First-principles data

ordered Al₀.₅Ga₀.₅N in Pmc2₁, orthorhombic by r2SCAN → B0 205 GPa
KInS in Pnma, orthorhombic by HSE06 → B0 31 GPa
Y₃AlHf₂N₄ in Cm, monoclinic by rVV10 → B0 118 GPa
LaSc₃GaN₅ in R3m, rhombohedral by PET-OMat-S (machine-learned potential) → B0 169 GPa
NbPt₃ in P4/mmm, tetragonal by PET-MAD-S 1.6 (machine-learned potential) → B0 194 GPa
BaSrB2Se5 in P1 by MACE-MPA-0 (machine-learned potential) → B0 18 GPa
Co₃NiV₂Si₆ in Fmm2, orthorhombic by PBEsol → B0 195 GPa
GaAlSe₃ in Cmc2₁, orthorhombic by MACE-MPA-0+D3(BJ) (machine-learned potential) → B0 35 GPa